DFT results

Within PBEsol on HSE06 geometries, B on Si's site next to a vacancy of O in Si2N2O (Cmc21) (charge 0, spin 1/2, about C1 symmetry, nucleus: N with 3 Si at 1.72 to 1.74 Å, 1.74 Å from the atom with the most spin) is found to have an isotropic ¹⁴N hfcc of 26.2 MHz, a ¹⁴N anisotropic hyperfine constant b (A∥ = a + 2b) of 4.28 MHz, a ¹⁴N NQCC of -1.90 MHz and a spin-up minus spin-down electron count in the atom's Voronoi cell of 0.088 electrons.
Within DD-PBE0 on HSE06 geometries, Co on Ga's site in wurtzite GaN (P63mc) (charge 0, spin 2, about Cs symmetry, nucleus: N with 1 Co at 1.94 Å and 3 Ga at 1.94 to 1.96 Å, 1.94 Å from the atom with the most spin) is found to have an isotropic ¹⁴N hfcc of 6.59 MHz, a ¹⁴N anisotropic hyperfine constant b (A∥ = a + 2b) of 1.61 MHz, a ¹⁴N NQCC of -0.41 MHz and a spin-up minus spin-down electron count in the atom's Voronoi cell of 0.205 electrons.
Within PBEsol on HSE06 geometries, the C_{Si}–C_{Si} pair in β-silicon nitride (charge +1, spin 1/2, about Cs symmetry, nucleus: N with 1 C at 1.46 Å and 1 Si at 1.79 Å, with the most spin) is found to have an isotropic ¹⁴N hfcc of 23.4 MHz, a ¹⁴N anisotropic hyperfine constant b (A∥ = a + 2b) of 34.0 MHz, a ¹⁴N NQCC of -4.81 MHz and a spin-up minus spin-down electron count in the atom's Voronoi cell of 0.688 electrons.
C_{N} in h-boron nitride (No. 194) (at the measured lattice, charge 0, spin 1/2, about D3h symmetry, nucleus: N with 3 B at 1.44 to 1.45 Å, 4.35 Å from the atom with the most spin, mean of 3 alike) was studied in r²SCAN on HSE06 geometries (remark: in a test radical the isotropic part was over 25% off the all-electron value), where its isotropic ¹⁴N hfcc equals 0.60 MHz and its ¹⁴N anisotropic hyperfine constant b (A∥ = a + 2b) equals 0.44 MHz.
Al_{N} in w-aluminum nitride (charge +3, spin 1/2, about C1 symmetry, nucleus: N with 4 Al at 1.83 to 1.93 Å, 2.82 Å from the atom with the most spin) was studied in HSE06 hybrid DFT (remark: this charge is never the stable one), where its isotropic ¹⁴N hfcc equals 16.6 MHz, its ¹⁴N anisotropic hyperfine constant b (A∥ = a + 2b) equals 2.62 MHz, its ¹⁴N NQCC equals -0.28 MHz, its EFG asymmetry (V_xx − V_yy)/V_zz equals 0.68, its spin-up minus spin-down electron count in the atom's Voronoi cell equals 0.058 electrons and its site-projected net spin of s character (PAW sphere) equals 0.006 electrons.
Within r²SCAN on HSE06 geometries, the Cu_{i}–N_{O} pair in low quartz (silicon dioxide) (charge -1, spin 1/2, about C1 symmetry, nucleus: N with 2 Si at 1.64 Å and 1 Cu at 1.90 Å, part of the defect, 1.9 Å from the atom with the most spin) (remark: this charge is never the stable one; in a test radical the isotropic part was over 25% off the all-electron value) is found to have an isotropic ¹⁴N hfcc of 15.5 MHz and a ¹⁴N anisotropic hyperfine constant b (A∥ = a + 2b) of 2.03 MHz.